A (100) slab of tantalum diboride (TaB₂) [I4₁/amd] (6.4 Å film) was studied in r²SCAN+rVV10, where its electronic DOS in a window of about ±0.2 eV centered on the Fermi energy equals 0.169 states/eV per atom.
Within HISS, Cs₂Fe₄SbP₃ [Amm2] is found to have a theoretical energy gap of 0.0 eV.